B₄P₃N, atomically thin sheet
functional: DFT-PBE
remark: doubtful: the cell and its end members may not have kept one structure
ΔE_mix vs. isostructural 2D BN and 2D BP: 259.7 meV/atom

B₂PN, atomically thin sheet
functional: DFT-PBE
remark: doubtful: the cell and its end members may not have kept one structure
ΔE_mix vs. isostructural 2D BN and 2D BP: 403.2 meV/atom